When BaAg₂TiF₈ (P2/m) ((100) plane strained biaxially by -1.5%) is calculated with r2SCAN (remark: doubtful: two programs disagree under PBEsol), the shortest Ba–neighbor distance in the first coordination shell is 2.620 Å and the largest Ba–ligand distance in the first coordination shell is 2.706 Å. We ran r2SCAN on rhombohedral double perovskite Ba₂BiSbO₆ (remark: doubtful: two programs disagree under PBEsol) and found that its shortest Ba–neighbor distance in the first coordination shell is 2.768 Å and its largest Ba–ligand distance in the first coordination shell is 2.768 Å.